amorphous InGaZnO4 of low density (5.53 g/cm³), O atom (bonded to 1 In and 3 Zn; 2.79 Å from the defect) at an O vacancy holding one H (charge +1; as H on metal; the missing O was bonded to 3 Ga and 1 Zn; nearest metals Ga at 2.1 Å, Zn at 2.2 Å, Ga at 2.4 Å, Ga at 2.5 Å and Ga at 3.1 Å)
functional: r2SCAN
remark: such values missed their lab check; a learned potential made the glass; the structure isn't a minimum in HSE06
quadrupole coupling C_Q of ¹⁷O: -2.09 MHz
field-gradient asymmetry η: 0.32